Calculated properties

## monoclinic As1 O7 V1 Zn2 [C2/m, no. 12], C2/m atomic arrangement with 100% mixed pairs
DFT-r2SCAN results
remark: doubtful: it includes the strain energy of another functional's geometry
E − E(Cm ordering): 5.379 meV atom⁻¹

## triclinic ordered Sn0.5Si0.5C4 [P1, no. 1], P1 atomic arrangement with 80% mixed pairs
GFN1-xTB (tight binding) results
E − E(Cm ordering): 28.39 meV atom⁻¹

## monoclinic C2 Hf1 Ta1 [C2/m, no. 12], P4/mmm-ordered
RPBE results
remark: doubtful: it includes the strain energy of another functional's geometry
E − E(Cm ordering): 13.65 meV atom⁻¹

## monoclinic ordered WSe1.5S0.5 [Pm, no. 6]
rev-vdW-DF2 results
E − E(Cm ordering): 1.570 meV atom⁻¹